Relaxed structures from a DFT study of these cases:
- C on O's site with added H near the interface of amorphous Al2O3 on β-Ga2O3(-201)
- C on O's site near the interface of amorphous Al2O3 on β-Ga2O3(-201)

They can include metastable forms and reference structures, such as a clean host or a free molecule. Learned potentials proposed many of the starting structures, and made any amorphous part.

A periodic cell (Al48CGa60HO161, net moment 1 μB), relaxed in r2SCAN:
271
Lattice="10.5862 0 0 0.3246 10.5813 0 0 0 25.3893" pbc="T T T"
Al 0.462 9.933 0.024
Ga 5.973 8.677 0.124
Ga 3.682 6.656 0.213
Ga 9.879 2.254 0.342
Ga 7.828 0.141 0.412
Ga 1.691 4.233 0.44
O 3.377 4.856 0.83
O 5.45 6.939 0.791
O 7.605 9.076 1.042
O 0.983 2.671 1.092
O 0.399 5.514 1.075
O 4.764 9.948 1.103
O 9.592 0.465 1.18
O 3.88 1.909 1.237
O 6.207 4.019 1.16
O 8.392 6.135 1.162
O 6.653 1.43 1.268
O 2.614 7.686 1.286
O 10.49 8.488 1.31
O 1.85 10.424 1.314
O 8.815 3.386 1.407
Ga 6.461 5.88 2.022
Ga 4.343 3.758 2.085
Ga 2.08 1.596 2.227
Ga 1.043 7.179 2.241
Ga 8.695 8.018 2.178
Ga 3.217 9.271 2.162
Ga 5.068 0.79 2.413
Ga 7.271 2.898 2.478
Ga 9.388 4.942 2.474
Ga 10.846 10.105 2.624
O 4.944 5.303 3.136
O 2.769 3.202 3.17
O 7.129 7.354 3.16
O 3.316 0.381 3.294
O 5.504 2.526 3.329
O 9.901 6.712 3.257
O 7.67 4.64 3.354
O 2.073 6.029 3.44
O 4.29 8.182 3.417
O 1.49 8.824 3.406
O 0.635 1.066 3.492
O 9.264 9.439 3.459
O 6.452 10.25 3.502
O 8.332 1.767 3.59
O 10.529 3.925 3.568
Ga 3.789 6.491 3.958
Ga 5.991 8.529 4.009
Ga 7.793 0.103 4.127
Ga 10.017 2.26 4.143
Ga 1.667 4.351 4.073
Ga 3.188 0.527 5.15
Ga 9.762 6.88 5.124
Ga 5.37 2.66 5.185
Ga 7.561 4.777 5.203
Ga 1.392 8.952 5.242
O 4.893 0.966 5.697
O 7.073 3.087 5.73
O 9.271 5.208 5.716
O 3.074 9.432 5.74
O 0.841 7.293 5.766
O 4.222 3.849 5.946
O 1.497 4.489 5.939
O 3.668 6.607 5.868
O 5.872 8.706 5.891
O 7.688 0.262 5.97
O 2.063 1.719 5.969
O 9.879 2.386 5.989
O 6.412 5.965 5.951
O 8.625 8.049 5.965
O 10.805 10.155 5.998
Ga 1.913 6.227 6.947
Ga 4.104 8.35 6.931
Ga 9.221 9.605 6.934
Ga 6.246 10.491 6.944
Ga 0.512 1.138 6.996
Ga 8.104 2.043 6.984
Ga 2.686 3.25 6.992
Ga 10.297 4.147 6.977
Ga 4.861 5.38 6.96
Ga 7.056 7.485 6.969
O 2.516 7.782 7.945
O 9.312 0.786 7.986
O 6.551 1.446 7.977
O 0.921 2.908 7.999
O 8.737 3.585 7.982
O 3.11 5.026 7.993
O 0.355 5.679 7.993
O 5.277 7.127 7.979
O 7.457 9.24 7.971
O 4.714 9.89 7.953
O 1.551 0.058 8.218
O 3.736 2.182 8.209
O 5.905 4.313 8.213
O 8.097 6.422 8.218
O 10.207 8.598 8.355
Ga 3.256 0.499 8.78
Ga 5.417 2.638 8.8
Ga 7.588 4.752 8.821
Ga 9.786 6.819 8.823
Ga 1.419 8.959 8.803
H 9.531 9.313 9.48
Ga 9.159 1.07 9.82
Ga 7.199 9.409 9.81
Ga 0.788 3.067 9.867
Ga 2.978 5.162 9.868
Ga 5.154 7.262 9.855
O 9.045 9.808 10.248
O 0.278 1.374 10.389
O 2.493 3.477 10.4
O 4.671 5.592 10.433
O 6.852 7.719 10.403
O 5.718 0.043 10.464
O 7.993 2.273 10.479
O 3.063 0.64 10.623
O 10.207 4.281 10.599
O 3.972 8.458 10.585
O 1.224 9.085 10.65
O 5.28 2.789 10.66
O 7.477 4.957 10.671
O 1.819 6.356 10.656
O 9.681 7.029 10.677
Ga 1.337 0.294 11.63
Ga 6.455 1.562 11.587
Ga 4.609 10.006 11.649
Ga 3.504 2.423 11.685
Ga 8.656 3.698 11.679
Ga 5.694 4.561 11.734
Ga 0.26 5.765 11.693
Ga 7.879 6.652 11.711
Ga 2.464 7.878 11.67
Ga 10.121 8.704 11.826
O 1.948 1.827 12.628
O 10.73 10.299 12.639
C 7.493 0.484 12.726
O 4.619 1.167 12.709
O 6.94 3.408 12.733
O 4.121 3.969 12.67
O 6.314 6.105 12.701
O 8.518 8.158 12.672
O 2.864 9.601 12.673
O 9.741 2.625 12.807
O 1.309 4.693 12.85
O 9.133 5.429 12.775
O 0.705 7.52 12.832
O 5.643 8.89 12.804
O 3.455 6.844 12.947
Ga 9.192 0.941 13.341
Ga 0.82 3.024 13.413
Ga 7.335 9.392 13.401
Ga 2.968 5.157 13.476
Ga 5.145 7.282 13.486
Al 2.806 9.725 14.448
Al 4.672 1.196 14.504
Al 6.899 3.376 14.523
Al 9.145 5.482 14.603
Al 0.589 7.619 14.653
O 4.468 10.136 14.947
O 6.317 1.738 14.964
O 8.555 3.859 15.079
O 0.198 5.949 15.13
O 1.319 0.244 15.159
O 9.138 1.011 15.213
O 0.765 2.93 15.24
O 5.673 4.514 15.213
O 2.192 8.226 15.179
O 2.891 5.045 15.281
O 8.019 6.66 15.322
O 5.329 7.357 15.329
O 7.266 9.445 15.28
O 3.544 2.299 15.36
O 10.008 8.745 15.409
Al 6.438 6.057 15.924
Al 1.875 1.715 16.023
Al 7.326 0.657 16.103
Al 4.076 3.885 16.102
Al 9.648 2.707 16.216
Al 5.582 9.042 16.175
Al 10.521 10.355 16.175
Al 8.46 8.291 16.418
Al 1.36 5.129 16.456
Al 2.364 8.299 16.986
O 5.665 0.129 17.067
O 0.136 1.373 17.143
O 7.971 2.237 17.081
O 10.473 4.163 17.196
O 8.738 10.192 17.234
O 1.511 6.771 17.347
O 3.97 9.043 17.276
O 2.647 4.149 17.438
O 6.931 5.232 17.399
O 6.752 8.06 17.352
O 1.058 9.448 17.462
O 2.629 1.031 17.558
O 5.096 3.502 17.672
O 9.313 7.182 17.703
Al 4.116 0.138 17.921
Al 6.976 3.393 18.096
Al 1.102 0.417 18.291
Al 8.21 5.934 18.361
Al 3.811 4.1 18.729
Al 0.325 7.412 18.683
Al 7.796 0.537 18.805
Al 10.213 4.093 18.925
O 8.461 4.247 18.997
Al 6.632 8.26 19.118
O 6.624 1.908 19.181
O 10.708 5.736 19.558
O 2.112 7.899 19.625
O 4.376 0.431 19.676
O 4.175 5.547 19.668
O 7.486 6.794 19.726
O 4.931 8.325 19.727
O 7.546 9.628 19.704
O 9.141 0.68 19.891
O 0.462 2.865 19.871
O 10.304 8.575 19.923
O 1.171 0.165 19.963
O 3.491 2.927 20.013
Al 3.612 7.163 20.119
Al 5.217 2.054 20.287
Al 1.941 3.057 20.826
Al 1.233 9.095 20.848
Al 4.414 9.7 20.8
Al 10.526 1.267 20.898
Al 9.056 9.599 20.857
O 5.817 3.709 20.982
Al 5.033 5.287 21.344
Al 0.331 5.812 21.304
Al 7.991 6.484 21.395
O 1.668 4.649 21.676
O 9.246 5.23 21.844
O 4.088 6.849 21.809
O 2.914 9.416 21.774
O 8.645 8.024 21.924
O 10.6 10.232 21.923
O 5.396 1.466 21.988
O 1.575 1.813 21.962
O 0.909 7.314 22.003
O 6.412 6.23 22.081
O 5.539 9.308 22.098
O 9.496 2.202 22.241
O 8.143 10.538 22.324
Al 6.16 0.059 22.75
Al 5.612 3.128 22.768
O 4.295 4.403 22.779
Al 5.485 7.63 22.829
Al 8.895 3.729 22.898
Al 9.263 0.636 23.21
Al 2.652 4.75 23.174
O 7.198 3.699 23.499
Al 3.106 9.4 23.56
Al 1.741 1.709 23.682
Al 0.98 7.362 23.734
Al 8.627 8.285 23.67
O 6.92 7.954 23.998
O 3.058 0.52 24.108
O 2.066 3.396 24.158
O 2.191 6.121 24.223
O 9.867 7.035 24.242
O 4.268 8.145 24.197
O 1.528 8.943 24.267
O 0.24 1.019 24.364
O 5.276 2.413 24.417
O 9.76 4.136 24.414
O 9.413 9.72 24.407
O 6.207 10.492 24.51
O 8.261 1.666 24.682
Al 4.492 0.966 25.145
Al 6.825 2.878 25.149
Al 9.585 5.651 25.296

A periodic cell (Al48CGa60HO161, net moment 1 μB), relaxed in r2SCAN:
271
Lattice="10.5862 0 0 0.3246 10.5813 0 0 0 25.3893" pbc="T T T"
Al 0.463 9.942 0.027
Ga 5.974 8.686 0.127
Ga 3.681 6.667 0.216
Ga 9.878 2.266 0.344
Ga 7.833 0.15 0.421
Ga 1.69 4.247 0.436
O 3.378 4.865 0.827
O 5.45 6.95 0.796
O 7.605 9.085 1.044
O 0.984 2.684 1.087
O 0.398 5.526 1.075
O 4.766 9.956 1.11
O 9.595 0.478 1.181
O 3.881 1.917 1.238
O 6.205 4.027 1.163
O 8.388 6.145 1.168
O 6.653 1.437 1.271
O 2.616 7.699 1.29
O 10.494 8.501 1.314
O 1.852 10.437 1.314
O 8.814 3.396 1.414
Ga 6.458 5.893 2.029
Ga 4.343 3.77 2.086
Ga 2.081 1.61 2.223
Ga 1.044 7.193 2.245
Ga 8.694 8.032 2.187
Ga 3.217 9.283 2.169
Ga 5.073 0.798 2.417
Ga 7.271 2.908 2.482
Ga 9.383 4.957 2.479
Ga 10.85 10.119 2.629
O 4.941 5.316 3.137
O 2.769 3.215 3.168
O 7.124 7.37 3.169
O 3.319 0.393 3.297
O 5.504 2.535 3.332
O 9.901 6.727 3.258
O 7.666 4.65 3.362
O 2.078 6.042 3.433
O 4.29 8.199 3.432
O 1.501 8.845 3.414
O 0.636 1.086 3.488
O 9.265 9.454 3.455
O 6.455 10.264 3.519
O 8.328 1.775 3.598
O 10.527 3.94 3.568
Ga 3.789 6.505 3.965
Ga 5.989 8.545 4.026
Ga 7.801 0.109 4.148
Ga 10.013 2.274 4.14
Ga 1.665 4.367 4.065
Ga 3.187 0.547 5.147
Ga 9.761 6.904 5.127
Ga 5.374 2.674 5.187
Ga 7.562 4.79 5.212
Ga 1.395 8.975 5.255
O 4.887 0.985 5.712
O 7.071 3.101 5.748
O 9.271 5.229 5.717
O 0.856 7.301 5.743
O 3.078 9.462 5.776
O 4.226 3.87 5.938
O 1.497 4.509 5.93
O 3.673 6.63 5.876
O 8.605 8.073 5.935
O 5.857 8.742 5.92
O 7.685 0.271 5.989
O 2.059 1.735 5.966
O 9.869 2.407 5.987
O 6.409 5.987 5.95
O 10.788 10.184 5.965
Ga 6.265 10.505 6.934
Ga 0.482 1.16 6.971
Ga 8.104 2.05 7.011
Ga 2.673 3.285 6.963
Ga 10.293 4.167 6.978
Ga 4.856 5.405 6.953
Ga 1.908 6.259 6.957
Ga 7.067 7.499 6.966
Ga 4.104 8.376 6.965
Ga 9.241 9.6 6.976
O 9.302 0.792 7.997
O 6.535 1.455 7.992
O 0.918 2.918 7.989
O 8.732 3.605 7.981
O 3.114 5.049 7.987
O 0.364 5.677 7.995
O 5.284 7.162 7.996
O 2.528 7.81 7.96
O 7.475 9.229 7.983
O 4.722 9.969 8.028
O 1.498 0.072 8.195
O 3.718 2.233 8.196
O 5.903 4.345 8.215
O 8.101 6.434 8.216
O 10.261 8.533 8.223
Ga 3.151 0.58 8.739
Ga 5.408 2.672 8.774
Ga 7.592 4.771 8.826
Ga 9.797 6.847 8.809
Ga 1.369 8.969 8.794
H 5.538 10.308 9.488
Ga 7.481 9.24 9.843
Ga 9.18 0.968 9.858
Ga 0.792 3.061 9.854
Ga 2.982 5.158 9.859
Ga 5.171 7.264 9.874
O 6.05 10.381 10.334
O 0.304 1.371 10.393
O 2.504 3.467 10.39
O 4.68 5.583 10.43
O 6.886 7.636 10.435
O 9.069 9.848 10.443
O 8.049 2.267 10.484
O 3.105 0.632 10.603
O 5.299 2.734 10.643
O 10.236 4.289 10.594
O 1.83 6.351 10.644
O 3.987 8.44 10.618
O 1.255 9.099 10.643
O 7.478 4.926 10.684
O 9.683 7.015 10.665
Ga 1.333 0.29 11.635
Ga 8.715 3.697 11.645
Ga 6.55 1.707 11.662
Ga 3.516 2.401 11.666
Ga 5.694 4.578 11.733
Ga 0.276 5.786 11.687
Ga 7.904 6.617 11.75
Ga 2.45 7.869 11.665
Ga 10.091 8.752 11.733
Ga 4.582 9.976 11.708
O 1.967 1.818 12.626
C 7.476 0.443 12.685
O 4.632 1.132 12.691
O 6.928 3.38 12.732
O 4.132 3.949 12.655
O 6.322 6.078 12.734
O 8.543 8.124 12.7
O 2.868 9.601 12.68
O 10.756 10.287 12.674
O 9.738 2.608 12.809
O 1.31 4.681 12.84
O 9.141 5.405 12.775
O 0.702 7.528 12.793
O 5.654 8.864 12.807
O 3.454 6.828 12.943
Ga 9.181 0.913 13.324
Ga 0.822 3.01 13.403
Ga 7.351 9.357 13.397
Ga 2.969 5.137 13.465
Ga 5.138 7.262 13.495
Al 4.67 1.183 14.496
Al 6.899 3.371 14.537
Al 2.796 9.724 14.453
Al 9.148 5.481 14.605
Al 0.572 7.632 14.613
O 4.464 10.126 14.938
O 6.313 1.73 14.951
O 8.554 3.858 15.072
O 0.199 5.96 15.115
O 1.316 0.244 15.164
O 9.123 1.002 15.199
O 0.761 2.925 15.231
O 5.674 4.508 15.215
O 2.177 8.223 15.167
O 2.893 5.034 15.271
O 8.017 6.654 15.324
O 5.325 7.351 15.335
O 7.264 9.442 15.274
O 3.545 2.291 15.353
O 10 8.746 15.405
Al 6.436 6.053 15.928
Al 1.872 1.717 16.021
Al 7.322 0.653 16.098
Al 4.073 3.878 16.101
Al 9.645 2.706 16.207
Al 5.577 9.039 16.173
Al 10.515 10.354 16.167
Al 1.36 5.136 16.447
Al 8.459 8.288 16.417
Al 2.352 8.298 16.974
O 5.655 0.127 17.058
O 0.125 1.373 17.137
O 7.962 2.244 17.063
O 10.474 4.166 17.186
O 8.731 10.195 17.234
O 1.511 6.769 17.347
O 3.959 9.043 17.267
O 2.647 4.149 17.431
O 6.927 5.232 17.403
O 6.749 8.061 17.351
O 1.05 9.446 17.458
O 2.621 1.033 17.556
O 5.093 3.499 17.67
O 9.311 7.182 17.703
Al 4.108 0.136 17.918
Al 6.975 3.392 18.093
Al 1.092 0.417 18.288
Al 8.21 5.933 18.364
Al 3.809 4.101 18.726
Al 0.325 7.414 18.683
Al 7.793 0.531 18.807
Al 10.216 4.093 18.917
O 8.464 4.243 18.991
Al 6.629 8.258 19.118
O 6.625 1.905 19.176
O 10.705 5.737 19.556
O 2.106 7.898 19.627
O 4.373 0.432 19.671
O 4.173 5.549 19.664
O 7.484 6.793 19.727
O 4.926 8.326 19.723
O 7.543 9.625 19.707
O 9.138 0.681 19.891
O 0.463 2.866 19.866
O 10.3 8.575 19.924
O 1.166 0.165 19.96
O 3.489 2.928 20.009
Al 3.608 7.164 20.116
Al 5.216 2.055 20.284
Al 1.939 3.059 20.824
Al 1.23 9.095 20.849
Al 4.411 9.702 20.799
Al 10.525 1.268 20.898
Al 9.054 9.6 20.861
O 5.817 3.711 20.977
Al 5.032 5.29 21.342
Al 0.329 5.814 21.302
Al 7.989 6.488 21.398
O 1.667 4.653 21.672
O 9.244 5.234 21.844
O 4.085 6.851 21.806
O 2.912 9.419 21.773
O 8.642 8.028 21.927
O 10.598 10.234 21.923
O 5.395 1.468 21.985
O 1.572 1.816 21.96
O 0.904 7.317 22.004
O 6.409 6.233 22.082
O 5.538 9.31 22.095
O 9.494 2.206 22.241
O 8.141 10.541 22.327
Al 6.157 0.062 22.751
Al 5.609 3.13 22.766
O 4.293 4.404 22.774
Al 5.482 7.633 22.83
Al 8.893 3.733 22.899
Al 9.262 0.641 23.213
Al 2.651 4.757 23.171
O 7.195 3.703 23.497
Al 3.102 9.405 23.56
Al 1.739 1.716 23.681
Al 0.975 7.367 23.736
Al 8.624 8.293 23.674
O 6.917 7.96 24
O 3.055 0.526 24.108
O 2.064 3.404 24.155
O 2.187 6.126 24.223
O 9.862 7.042 24.245
O 4.264 8.149 24.196
O 1.524 8.948 24.267
O 0.238 1.026 24.363
O 5.273 2.417 24.416
O 9.755 4.143 24.417
O 9.412 9.727 24.41
O 6.199 10.496 24.51
O 8.258 1.674 24.684
Al 4.489 0.972 25.147
Al 6.821 2.885 25.15
Al 9.58 5.659 25.3

A periodic cell (Al48CGa60HO161, net moment 1 μB), relaxed in r2SCAN:
271
Lattice="10.5862 0 0 0.3246 10.5813 0 0 0 25.3893" pbc="T T T"
Al 0.451 9.934 0.028
Ga 5.961 8.679 0.122
Ga 3.668 6.658 0.215
Ga 9.87 2.254 0.345
Ga 7.818 0.141 0.417
Ga 1.68 4.235 0.444
O 3.367 4.856 0.83
O 5.438 6.94 0.788
O 7.592 9.076 1.041
O 0.973 2.673 1.095
O 0.386 5.514 1.078
O 4.753 9.951 1.107
O 9.582 0.467 1.181
O 3.87 1.911 1.241
O 6.198 4.018 1.162
O 8.379 6.133 1.163
O 6.643 1.43 1.271
O 2.6 7.689 1.288
O 10.477 8.486 1.312
O 1.837 10.428 1.32
O 8.806 3.382 1.416
Ga 6.449 5.88 2.017
Ga 4.33 3.759 2.088
Ga 2.067 1.601 2.235
Ga 1.029 7.183 2.247
Ga 8.682 8.02 2.183
Ga 3.203 9.274 2.165
Ga 5.057 0.79 2.418
Ga 7.262 2.894 2.482
Ga 9.377 4.942 2.476
Ga 10.832 10.111 2.63
O 4.933 5.305 3.133
O 2.755 3.207 3.174
O 7.112 7.355 3.156
O 3.304 0.385 3.302
O 5.493 2.526 3.333
O 9.882 6.708 3.266
O 7.659 4.637 3.357
O 2.061 6.026 3.432
O 4.277 8.185 3.414
O 1.476 8.827 3.407
O 0.616 1.076 3.497
O 9.249 9.443 3.453
O 6.443 10.255 3.511
O 8.316 1.767 3.609
O 10.51 3.929 3.585
Ga 3.774 6.493 3.95
Ga 5.977 8.532 4.006
Ga 7.784 0.097 4.148
Ga 1.651 4.354 4.081
Ga 9.999 2.265 4.16
Ga 9.739 6.872 5.137
Ga 3.175 0.524 5.159
Ga 5.354 2.655 5.187
Ga 7.539 4.777 5.199
Ga 1.365 8.95 5.246
O 4.879 0.965 5.715
O 7.052 3.092 5.747
O 0.833 7.275 5.743
O 3.051 9.431 5.741
O 9.24 5.201 5.752
O 4.198 3.844 5.938
O 1.472 4.484 5.947
O 6.394 5.969 5.943
O 3.65 6.607 5.859
O 8.595 8.064 5.931
O 5.85 8.715 5.888
O 7.678 0.266 5.99
O 2.041 1.72 5.97
O 9.843 2.401 6.016
O 10.779 10.171 5.969
Ga 4.825 5.393 6.929
Ga 7.035 7.512 6.942
Ga 4.081 8.352 6.933
Ga 0.497 1.125 6.992
Ga 8.085 2.016 6.975
Ga 2.66 3.254 6.986
Ga 10.268 4.142 7.011
Ga 1.877 6.229 6.96
Ga 9.227 9.583 6.976
Ga 6.237 10.487 6.97
O 2.515 7.771 7.947
O 9.321 0.766 7.996
O 6.54 1.457 7.994
O 0.886 2.901 8.015
O 3.087 5.022 7.987
O 0.323 5.663 8.009
O 5.267 7.129 7.969
O 7.452 9.246 7.98
O 4.692 9.893 7.952
O 8.659 3.572 8.062
O 1.537 0.052 8.215
O 3.705 2.184 8.21
O 5.856 4.332 8.197
O 8.085 6.469 8.191
O 10.267 8.535 8.223
Ga 3.235 0.494 8.782
Ga 5.383 2.648 8.773
Ga 7.509 4.855 8.783
Ga 9.775 6.865 8.815
Ga 1.388 8.947 8.789
H 8.319 2.77 9.519
Ga 5.16 7.258 9.841
Ga 7.303 9.383 9.846
Ga 9.316 0.786 9.852
Ga 0.79 3.05 9.886
Ga 2.985 5.157 9.86
O 0.36 1.338 10.416
O 8.229 2.252 10.36
O 2.505 3.467 10.398
O 4.685 5.579 10.42
O 6.855 7.692 10.404
O 9.007 9.785 10.441
O 6.051 10.568 10.466
O 3.096 0.636 10.633
O 5.341 2.767 10.643
O 10.229 4.266 10.632
O 1.826 6.345 10.643
O 3.964 8.43 10.579
O 1.239 9.082 10.639
O 7.486 4.917 10.652
O 9.667 6.998 10.671
Ga 6.327 1.47 11.642
Ga 4.611 9.946 11.611
Ga 1.375 0.271 11.666
Ga 3.499 2.423 11.684
Ga 5.72 4.551 11.717
Ga 0.277 5.78 11.688
Ga 7.886 6.66 11.714
Ga 2.444 7.865 11.665
Ga 10.077 8.738 11.733
Ga 8.697 3.741 11.751
C 7.537 0.504 12.689
O 4.647 1.178 12.709
O 1.981 1.819 12.66
O 6.98 3.401 12.72
O 4.145 3.961 12.654
O 6.325 6.091 12.695
O 8.532 8.136 12.706
O 2.889 9.592 12.673
O 10.766 10.276 12.665
O 9.774 2.616 12.812
O 1.331 4.695 12.847
O 9.138 5.424 12.784
O 0.7 7.523 12.793
O 5.663 8.895 12.802
O 3.47 6.843 12.936
Ga 9.232 0.927 13.337
Ga 0.848 3.03 13.422
Ga 7.364 9.405 13.383
Ga 2.992 5.157 13.468
Ga 5.161 7.281 13.474
Al 2.812 9.727 14.447
Al 4.68 1.198 14.517
Al 6.915 3.378 14.516
Al 9.153 5.491 14.614
Al 0.58 7.636 14.613
O 4.474 10.139 14.938
O 6.327 1.742 14.954
O 8.568 3.863 15.075
O 0.207 5.965 15.118
O 1.33 0.249 15.161
O 9.144 1.012 15.207
O 0.776 2.938 15.246
O 5.685 4.513 15.205
O 2.185 8.228 15.162
O 2.906 5.047 15.274
O 8.024 6.664 15.327
O 5.338 7.36 15.318
O 7.273 9.46 15.265
O 3.552 2.302 15.363
O 10.01 8.752 15.405
Al 6.441 6.06 15.92
Al 1.881 1.72 16.029
Al 7.334 0.66 16.097
Al 4.084 3.889 16.101
Al 9.654 2.712 16.216
Al 5.587 9.046 16.163
Al 10.525 10.357 16.173
Al 1.366 5.137 16.449
Al 8.466 8.296 16.414
Al 2.36 8.3 16.97
O 5.663 0.135 17.056
O 0.139 1.377 17.142
O 7.973 2.244 17.073
O 10.475 4.173 17.192
O 8.74 10.197 17.232
O 1.518 6.772 17.347
O 6.754 8.07 17.345
O 3.968 9.044 17.261
O 2.649 4.15 17.43
O 6.932 5.238 17.396
O 1.06 9.45 17.458
O 2.631 1.033 17.56
O 5.098 3.509 17.669
O 9.317 7.187 17.701
Al 4.117 0.135 17.917
Al 6.978 3.397 18.092
Al 1.103 0.418 18.292
Al 8.212 5.939 18.359
Al 3.809 4.101 18.726
Al 0.33 7.417 18.684
Al 7.794 0.538 18.804
Al 10.214 4.098 18.922
O 8.462 4.25 18.992
Al 6.629 8.263 19.113
O 6.623 1.91 19.175
O 10.706 5.74 19.558
O 2.105 7.9 19.629
O 4.377 0.43 19.672
O 4.17 5.548 19.666
O 7.483 6.798 19.722
O 4.925 8.327 19.72
O 7.543 9.63 19.701
O 9.137 0.683 19.892
O 0.46 2.869 19.869
O 10.3 8.578 19.923
O 1.167 0.167 19.963
O 3.486 2.927 20.008
Al 3.607 7.164 20.116
Al 5.215 2.054 20.285
Al 1.938 3.06 20.825
Al 4.41 9.701 20.798
Al 10.522 1.27 20.9
Al 1.228 9.097 20.85
Al 9.051 9.601 20.858
O 5.811 3.71 20.981
Al 5.027 5.288 21.343
Al 0.326 5.814 21.305
Al 7.985 6.487 21.393
O 1.663 4.652 21.676
O 9.24 5.232 21.843
O 4.083 6.851 21.806
O 2.91 9.419 21.774
O 8.639 8.027 21.924
O 10.595 10.235 21.924
O 5.39 1.466 21.986
O 1.569 1.817 21.963
O 0.901 7.317 22.005
O 6.406 6.231 22.078
O 5.537 9.308 22.093
O 9.49 2.204 22.242
O 8.137 10.54 22.324
Al 6.153 0.06 22.751
Al 5.603 3.128 22.768
O 4.287 4.403 22.777
Al 5.478 7.632 22.828
Al 8.886 3.731 22.899
Al 9.256 0.638 23.212
Al 2.644 4.752 23.176
O 7.188 3.699 23.498
Al 3.096 9.403 23.561
Al 1.731 1.712 23.684
Al 0.971 7.365 23.737
Al 8.618 8.287 23.671
O 6.911 7.955 23.997
O 3.047 0.524 24.11
O 2.055 3.4 24.16
O 2.184 6.124 24.224
O 9.858 7.036 24.243
O 4.26 8.15 24.195
O 1.519 8.946 24.269
O 0.23 1.022 24.366
O 5.265 2.414 24.417
O 9.747 4.138 24.417
O 9.404 9.722 24.408
O 6.194 10.492 24.51
O 8.25 1.667 24.684
Al 4.482 0.968 25.149
Al 6.815 2.879 25.15
Al 9.573 5.653 25.298
